Simulation summary

NbCuO3F (space group P-1) by PBEsol with ACBN0's U's -> average ACBN0 Hubbard U on the p orbitals of the most electronegative anion 0.80 eV
Al2MgO4 spinel (space group Fd-3m) by PBEsol with ACBN0's U's -> average ACBN0 Hubbard U on the p orbitals of the most electronegative anion 9.8 eV
alpha-PtO2 (space group P-3m1) by PBEsol with ACBN0's U's -> average ACBN0 Hubbard U on the p orbitals of the most electronegative anion 5.0 eV
MnLi6Cl8 (space group Fm-3m) by PBEsol with ACBN0's U's -> average ACBN0 Hubbard U on the p orbitals of the most electronegative anion 6.9 eV
Y2CN3Br (space group Cmmm) by PBEsol with ACBN0's U's -> average ACBN0 Hubbard U on the p orbitals of the most electronegative anion 4.1 eV
zircon-type VScO4 (space group I4_1/amd) by PBEsol with ACBN0's U's -> average ACBN0 Hubbard U on the p orbitals of the most electronegative anion 8.2 eV
PdSeO3 (space group C2/m) by PBEsol with ACBN0's U's -> average ACBN0 Hubbard U on the p orbitals of the most electronegative anion 5.6 eV
CuYTe2 (space group P2/m) by PBEsol with ACBN0's U's -> average ACBN0 Hubbard U on the p orbitals of the most electronegative anion 2.5 eV
Cu2GeSe2S (space group Cc) by PBEsol with ACBN0's U's -> average ACBN0 Hubbard U on the p orbitals of the most electronegative anion 0.40 eV
MgCu2O4 (space group I4_1/amd) by PBEsol with ACBN0's U's -> average ACBN0 Hubbard U on the p orbitals of the most electronegative anion 4.1 eV